Calculations on PbZnSeTe (R3m) (same cell size and shape as HgZnSeTe) with r2SCAN yield a nearest-neighbor distance averaged over all atoms of 2.591 Å and an average of the 4 shortest interatomic distances from the Pb site of 2.810 Å.